Q: What does PET-MAD-S 1.6 (machine-learned potential) give for Ga1 N4 P1 Zn2 (I-4) (remark: without LO-TO splitting)?
A: The highest zone-center phonon is 869 cm⁻¹.

Q: What does hybrid DFT (HSE06) give for ScAlRh2 (Fm-3m) (remark: without LO-TO splitting)?
A: The highest zone-center phonon is 303 cm⁻¹.

Q: What does PET-OMat-S (machine-learned potential) give for L12 VPt3 (+2% uniaxial strain along [111], other dimensions held) (remark: without LO-TO splitting)?
A: The highest zone-center phonon is 170 cm⁻¹.

Q: What does DFT (r2SCAN) give for Co1 Nb2 (I4/mcm) (-1.5% biaxial strain in the (110) plane) (remark: without LO-TO splitting)?
A: The highest zone-center phonon is 329 cm⁻¹.

Q: What does MACE-MPA-0 (machine-learned potential) give for MnGaSn (I4mm) (on the lattice of MnAlSn) (remark: without LO-TO splitting)?
A: The highest zone-center phonon is 158 cm⁻¹.

Q: What does PET-MAD-S 1.6+D3(BJ) (machine-learned potential) give for HgB2C8N8 (P-3m1) (remark: without LO-TO splitting)?
A: The highest zone-center phonon is 2206 cm⁻¹.

Task: estimate the SevenNet-0 (machine-learned potential) result for SrCaAu2Ga2 (P-3m1) (+1.5% uniaxial strain along [1-100]) (remark: without LO-TO splitting).
Answer: highest zone-center phonon 176 cm⁻¹

Q: What does N12 give for Au1 K1 Na2 Se2 (Pnnm) (remark: without LO-TO splitting)?
A: The highest zone-center phonon is 234 cm⁻¹.